Calculated properties

r²SCAN+SOC gives thorium digermanide (Cmcm) a density of states within about 0.2 eV of the Fermi energy of 0.313 states/eV per atom. DFT (PBE) gives a (11-20) slab of TiCrC2 (R-3m) (5.9 Å film) (remark: doubtful) an electron work function of 4.08 eV. DFT (PBEsol) predicts that zinc-blende MgSe (F-43m) has a cell volume per atom of 26.2 Å³ per atom. HSE06@PBE gives BaNCSCl (P2_1/m) a calculated band-gap energy of 5.17 eV. DFT (PBE) gives a (1 0 0) slab of RuNiSi4 (C2/m) (6.3 Å film) an average nearest-neighbour interatomic distance of 2.351 Å, a separation of the film's two opposite outermost atomic planes of 4.532 Å and a separation of the closest pair of atoms of 2.319 Å. DFT (PBE) predicts that a (1 1 0) slab of half-Heusler ScAuSn (11.3 Å film) has an electron work function of 4.13 eV. r2SCAN meta-GGA gives a (11-20) slab of RbPb2AsBr2 (P-6m2) (8.6 Å film) an ionization energy of 4.21 eV. DFT (PBEsol) predicts that a (1 1 0) slab of Fe3Sn (Fm-3m) (6.3 Å film) has a net spin moment of 1.83 μB/atom. MACE-MPA-0 (machine-learned potential) gives La8Sn5Pb (I-4) a cell volume per atom of 33.7 Å³ per atom. rSCAN predicts that a (11-20) slab of BeTiB (P-6m2) (9.8 Å film) has a density of states within about 0.2 eV of the Fermi energy of 0.536 states/eV per atom. r²SCAN+rVV10 predicts that the V_C^× defect (site 1 of 3) in Si6C5Ge (Pmm2) (48-atom cell, from the pure elements) has a formation energy E_f of 3.72 eV. DFT (PBE) predicts that the (100) surface of CoAsP (P21) (15.6 Å film) has an electron work function of 4.97 eV. GLLB-SC predicts that bismuth(III) telluride (R-3m) has an electron effective mass m* of 0.11 m_0. In the lab, it shows an electron mass of 0.58 m_e (tetradymite, density-of-states). EAM (force field) gives gold a G_VRH of 27.53 GPa, a Hill-averaged Young's modulus of 78.29 GPa, a C11 of 186.5 GPa, a C12 of 157.5 GPa and a C44 of 42.21 GPa. As measured, it has a shear modulus of 27 GPa (polycrystal, pure, annealed), a Young's modulus of 81 GPa (fcc, 293 K), a C11 of 186 GPa (fcc), a C12 of 163.1 GPa (single crystal, 300 K, adiabatic) and a C44 of 42.4 GPa (cubic, 298 K). r2SCAN meta-GGA predicts that a (1 0 0) slab of YMnSi (P4/nmm) (9.7 Å film) has a density of states within about 0.2 eV of the Fermi energy of 0.633 states/eV per atom, a spin polarization near E_F of -19.58 % and a largest on-site spin moment of 2.865 μB. HSE06 hybrid DFT predicts that a two-dimensional crystal of BiSbSe3 (R3m) (1 layer) (remark: doubtful) has an electron affinity χ of 4.87 eV.